compound & system & method & remark & log10 of the net rate per site in s⁻¹ at 250 °C, ignoring competing reactions & log10 of the net rate per site in s⁻¹ at 400 °C, ignoring competing reactions & log10 of the net rate per site in s⁻¹ at 550 °C, ignoring competing reactions \\
\hline
dehydrated surface of amorphous SiO$_2$ bearing strained, exposed Si centers and 1.4 free OH groups per square nanometer & reaction MoCl5 → MoCl4* + Cl* at a full inhibitor layer of butanethiol (bound by BuSH → C4H9S* + H*; 0.7 per nm²), 1.45 nm² supercell, gas pressure 10 Pa & transition-state theory on rev-vdW-DF2//r2SCAN+rVV10 & not checked against measurements; one patch of a glass that a learned potential made; the product can fall back, so it assumes a further step that takes 1 s; the slab has a lower form; with estimated vibrations & -4.6 & -6.5 & -7.8 \\